Calculations on CuPt5P in P4/mmm (+1.5% biaxial (001) strain at constant perpendicular cell length) with r²SCAN yield an avg. NN distance rNN of 2.544 angstrom, a minimum first-shell distance around Cu of 2.779 angstrom and a largest Cu–ligand distance in the first coordination shell of 2.809 angstrom.
With HSE12, we obtain for U2SbN2 in P-3m1 a D(E) averaged from about 0.2 eV below to about 0.2 eV above EF of 0.391 states/eV per atom, a degree of spin polarisation around EF of 69.74 % and a maximum local spin moment of 1.445 Bohr magnetons.
Calculations on Li3TaO4 (trilithium tantalate) in I-43m with DD-RSH-CAM yield an onset energy of strong light absorption (abs. coeff. 10/μm) of 8.066 eV, a spectral reflectance at 589 nm of 8.525 %, a refractive index at 589 nm of 1.825, an absorption index k at 589 nm of 0.000, a refractive index at 193 nm of 2.082 and an absorption index k at 193 nm of 0.000.
With HSE06+D3, we obtain for Sn3SiS4Se4 in P2/m (-0.75% equibiaxial strain in (100)) a calculated energy gap of 1.4 eV.